| Crystal | Space group | Case | Method | Remark | Result |
|---|---|---|---|---|---|
| δ-elemental gallium | R3̄m | structure optimized with r2SCAN | r²SCAN + SOC | - | resistivity–mean free path product for transport along a, constant-λ approximation 11.5 ×10⁻¹⁶ Ω m²; resistivity–mean free path product for transport along c, constant-λ approximation 10.3 ×10⁻¹⁶ Ω m²; ρ_0λ from the directionally averaged conductivity in the constant-mean-free-path approximation 11.1 ×10⁻¹⁶ Ω m² |
| amorphous In-Ga-O with In:Ga = 1:5 | - | O atom (bonded to 3 Ga at 1.89 to 1.97 Å), undefected host, quenched structure no. 1 | LAK on r²SCAN geometries | such values missed their lab check; a learned potential made the glass | ¹⁷O NMR quadrupolar coupling parameter C_Q 6.86 MHz |